Calculated properties

gaseous Al(tBu)3, name: tris(tert-butyl)aluminium; binary-encounter-Bethe (BEB) theory on Hartree-Fock orbitals with an ωB97M-V threshold (remark: not checked against measurements); total electron impact ionisation cross-section at 70 eV: 35.6 Å²; total electron impact ionisation cross-section at 100 eV: 34.4 Å²; total electron impact ionisation cross-section at 200 eV: 27.0 Å²; total electron impact ionisation cross-section at 500 eV: 15.6 Å²; total electron impact ionisation cross-section at 1000 eV: 9.43 Å²
gaseous PCl2(OSiMe3), name: dichloro(trimethylsiloxy)phosphine; binary-encounter-Bethe (BEB) theory on Hartree-Fock orbitals with an ωB97M-V threshold (remark: not checked against measurements); total electron impact ionisation cross-section at 70 eV: 21.4 Å²; total electron impact ionisation cross-section at 100 eV: 20.8 Å²; total electron impact ionisation cross-section at 200 eV: 16.3 Å²; total electron impact ionisation cross-section at 500 eV: 9.50 Å²; total electron impact ionisation cross-section at 1000 eV: 5.73 Å²
gaseous WF5, name: tungsten pentafluoride; binary-encounter-Bethe (BEB) theory on Hartree-Fock orbitals with an ωB97M-V threshold (remark: not checked against measurements; Hartree-Fock's electronic state may differ from DFT's); total electron impact ionisation cross-section at 70 eV: 7.10 Å²; total electron impact ionisation cross-section at 100 eV: 7.87 Å²; total electron impact ionisation cross-section at 200 eV: 7.53 Å²; total electron impact ionisation cross-section at 500 eV: 5.13 Å²; total electron impact ionisation cross-section at 1000 eV: 3.30 Å²
gaseous AlF(OH), name: fluoro(hydroxo)aluminium; binary-encounter-Bethe (BEB) theory on Hartree-Fock orbitals with an ωB97M-V threshold (remark: not checked against measurements); total electron impact ionisation cross-section at 70 eV: 5.20 Å²; total electron impact ionisation cross-section at 100 eV: 5.25 Å²; total electron impact ionisation cross-section at 200 eV: 4.43 Å²; total electron impact ionisation cross-section at 500 eV: 2.75 Å²; total electron impact ionisation cross-section at 1000 eV: 1.71 Å²
gaseous ZnCl(acac), name: (acetylacetonato)chlorozinc; binary-encounter-Bethe (BEB) theory on Hartree-Fock orbitals with an ωB97M-V threshold (remark: not checked against measurements); total electron impact ionisation cross-section at 70 eV: 18.2 Å²; total electron impact ionisation cross-section at 100 eV: 18.2 Å²; total electron impact ionisation cross-section at 200 eV: 15.3 Å²; total electron impact ionisation cross-section at 500 eV: 9.49 Å²; total electron impact ionisation cross-section at 1000 eV: 5.93 Å²
gaseous V(SH)3, name: tris(sulfanyl)vanadium; binary-encounter-Bethe (BEB) theory on Hartree-Fock orbitals with an ωB97M-V threshold (remark: not checked against measurements; its ionization threshold is unsure; Hartree-Fock's electronic state may differ from DFT's); total electron impact ionisation cross-section at 70 eV: 14.9 Å²; total electron impact ionisation cross-section at 100 eV: 14.1 Å²; total electron impact ionisation cross-section at 200 eV: 10.8 Å²; total electron impact ionisation cross-section at 500 eV: 6.18 Å²; total electron impact ionisation cross-section at 1000 eV: 3.71 Å²
gaseous SnCl3(NHMe), name: trichloro(methylamido)tin; binary-encounter-Bethe (BEB) theory on Hartree-Fock orbitals with an ωB97M-V threshold (remark: not checked against measurements); total electron impact ionisation cross-section at 70 eV: 16.9 Å²; total electron impact ionisation cross-section at 100 eV: 16.3 Å²; total electron impact ionisation cross-section at 200 eV: 12.8 Å²; total electron impact ionisation cross-section at 500 eV: 7.36 Å²; total electron impact ionisation cross-section at 1000 eV: 4.43 Å²
gaseous RhCl(CO)2, name: dicarbonylchlororhodium; binary-encounter-Bethe (BEB) theory on Hartree-Fock orbitals with an ωB97M-V threshold (remark: not checked against measurements; Hartree-Fock's electronic state may differ from DFT's); total electron impact ionisation cross-section at 70 eV: 12.7 Å²; total electron impact ionisation cross-section at 100 eV: 12.8 Å²; total electron impact ionisation cross-section at 200 eV: 10.7 Å²; total electron impact ionisation cross-section at 500 eV: 6.61 Å²; total electron impact ionisation cross-section at 1000 eV: 4.09 Å²